First-principles data

With DFT (r2SCAN), we obtain for the ZrSc4O(111) surface (space group #15) a surface energy of 1.4 J/m².